Computed values

revTPSS predicts that monoclinic W₂S₅O (C2/m) (remark: doubtful: it includes the strain energy of another functional's geometry) has a mixing energy relative to WO₃ and WS₃ in the P4/nmm structure of 18.01 meV per atom. r2SCAN predicts that W2SO5 (P4mm) (remark: doubtful: the cell and its end members may not have kept one structure) has a mixing energy relative to WO₃ and WS₃ in the P4/nmm structure of 23.64 meV per atom.